Crystal & Symmetry & Theory & Result \\
\hline
rhombohedral YTa2Co9 & R-3m & r²SCAN & avg. Bader charge (Y) 1.64 e; avg. Bader charge (Ta) 0.94 e; avg. Bader charge (Co) -0.39 e \\
monoclinic DyFeGe2O7 & C2/m & r²SCAN+U & avg. Bader charge (Dy) 2.27 e; avg. Bader charge (Fe) 1.98 e; avg. Bader charge (Ge) 2.50 e; avg. Bader charge (O) -1.32 e \\
BaFe2(P2O7)2 & C2/c & r²SCAN+U & avg. Bader charge (Ba) 1.71 e; avg. Bader charge (Fe) 2.09 e; avg. Bader charge (P) 3.88 e; avg. Bader charge (O) -1.53 e \\
tetragonal La2Rh4AgSb3 & P-4m2 & r²SCAN & avg. Bader charge (La) 1.61 e; avg. Bader charge (Rh) -0.75 e; avg. Bader charge (Ag) -0.17 e; avg. Bader charge (Sb) -0.01 e \\
Ca10Si3O12(SO4)3F2 & P-6 & r²SCAN & avg. Bader charge (Ca) 1.65 e; avg. Bader charge (Si) 3.30 e; avg. Bader charge (S) 4.09 e; avg. Bader charge (O) -1.54 e; avg. Bader charge (F) -0.85 e \\
BaY2NiO5 & Immm & r²SCAN+U & avg. Bader charge (Ba) 1.55 e; avg. Bader charge (Y) 2.18 e; avg. Bader charge (Ni) 1.25 e; avg. Bader charge (O) -1.43 e \\
BaMg2Ni & Cmcm & r²SCAN & avg. Bader charge (Ba) 0.99 e; avg. Bader charge (Mg) 0.93 e; avg. Bader charge (Ni) -2.85 e \\
RaLa3Sc4O11(OH) & Pm & r²SCAN & avg. Bader charge (Ra) 1.58 e; avg. Bader charge (La) 2.13 e; avg. Bader charge (Sc) 2.07 e; avg. Bader charge (O) -1.40 e; avg. Bader charge (H) 0.56 e \\
orthorhombic SrCaCdP2 & Cmc21 & r²SCAN+rVV10 & avg. Bader charge (Sr) 1.45 e; avg. Bader charge (Ca) 1.41 e; avg. Bader charge (Cd) 0.33 e; avg. Bader charge (P) -1.60 e \\
tetragonal Sc2RhIn & P4/mmm & r²SCAN & avg. Bader charge (Sc) 1.48 e; avg. Bader charge (Rh) -1.85 e; avg. Bader charge (In) -1.12 e \\
Ba2Zn4In3Al & P-4m2 & r²SCAN & avg. Bader charge (Ba) 1.22 e; avg. Bader charge (Zn) -0.41 e; avg. Bader charge (In) -0.34 e; avg. Bader charge (Al) 0.21 e \\
monoclinic V2Pd8Ag & C2/m & r²SCAN & avg. Bader charge (V) 1.24 e; avg. Bader charge (Pd) -0.32 e; avg. Bader charge (Ag) 0.11 e \\
monoclinic Fe3PdAl4 & P2/m & r²SCAN & avg. Bader charge (Fe) -1.29 e; avg. Bader charge (Pd) -2.15 e; avg. Bader charge (Al) 1.51 e \\
Cs3Au3Bi2 & R-3m & r²SCAN+rVV10 & avg. Bader charge (Cs) 0.73 e; avg. Bader charge (Au) -0.52 e; avg. Bader charge (Bi) -0.32 e \\
monoclinic Rb2NaBr3 & C2/c & r²SCAN+rVV10 & avg. Bader charge (Rb) 0.83 e; avg. Bader charge (Na) 0.89 e; avg. Bader charge (Br) -0.85 e \\
monoclinic CrMnZn2 & Pm & r²SCAN & avg. Bader charge (Cr) 0.35 e; avg. Bader charge (Mn) 0.20 e; avg. Bader charge (Zn) -0.28 e \\